DFT results

compound  space group  system  functional  calculated minimum vertical band gap [eV]  experiment
cubic barium metatitanate  Pm-3m  at 4 GPa  PBEsol  1.903  BaTiO3 (Pm-3m) at ambient pressure: band gap = 3.41 eV (thermal gap from high-temperature equilibrium conductivity (above 600 C), conductivity minimum vs PO2)
Na2CdSiS4  I-42m  -  PBEsol  2.406  -
MoW2S6  -  two-dimensional crystal  PBEsol  1.804  -
C16H14IN3S2  P1  -  HSEsol  3.781  -